Computed values

Co2CrMoB6 in No. 38, no spin; DFT-PBE; shear modulus 171 GPa; elastic modulus 431 GPa
Sr2CN2Br2 in No. 12; the RPA on the volume (on PBEsol's orbitals); V_RPA 22.64 Å^3/atom
C4N2Cl6 in No. 2; r²SCAN+D4; D_calc 1.82 g cm⁻³; decomposition energy ΔE_d (compound minus competing phases) 125 meV atom⁻¹
Co2EuSi2 in No. 139; DFT-PBE; D_calc 7.03 g cm⁻³; decomposition energy ΔE_d (compound minus competing phases) -78 meV atom⁻¹; atomization energy per atom 4.89 eV atom⁻¹; Fermi-level density of states 0.72 per eV per atom
PbAu2O2 in C2/c; DFT (r2SCAN); D_calc 11.70 g cm⁻³; atomization energy per atom 3.62 eV atom⁻¹
BiCdNa in No. 189; DFT (r2SCAN); magnetic moment 0.0 μ_B/atom
Sn2Th3N in No. 127; DFT (r2SCAN); D_calc 10.17 g cm⁻³; atomization energy per atom 5.77 eV atom⁻¹; Fermi-level density of states 0.53 per eV per atom
Mo2ScN4 in No. 58; DFT (r2SCAN); bulk modulus 228 GPa